Computed values

At the r2SCAN level, Rb2BaCd2Se3S (Cm) (remark: doubtful: the cell and its end members may not have kept one structure) shows an enthalpy of mixing ΔH_mix from the C2/m end members Rb₂BaCd₂Se₄ and Rb₂BaCd₂S₄ of 7.406 meV per atom.